Simulation summary

According to r2SCAN+rVV10, amorphous Hf57Ba43 oxide (remark: a learned potential made the glass; this method failed its lab check; its conductivities tend to be low) has a Allen-Feldman thermal conductivity (100 K) of 0.332 W/(m K), a Allen-Feldman thermal conductivity (150 K) of 0.424 W/(m K), a Allen-Feldman thermal conductivity (200 K) of 0.490 W/(m K), a Allen-Feldman thermal conductivity (250 K) of 0.536 W/(m K), a Allen-Feldman thermal conductivity (400 K) of 0.607 W/(m K) and a Allen-Feldman thermal conductivity (500 K) of 0.628 W/(m K).

According to r2SCAN+rVV10, amorphous As41Ge28Se31 (remark: a learned potential made the glass; this method failed its lab check; its conductivities tend to be low) has a Allen-Feldman thermal conductivity (100 K) of 0.160 W/(m K), a Allen-Feldman thermal conductivity (150 K) of 0.172 W/(m K), a Allen-Feldman thermal conductivity (200 K) of 0.177 W/(m K), a Allen-Feldman thermal conductivity (250 K) of 0.179 W/(m K), a Allen-Feldman thermal conductivity (400 K) of 0.182 W/(m K) and a Allen-Feldman thermal conductivity (500 K) of 0.183 W/(m K).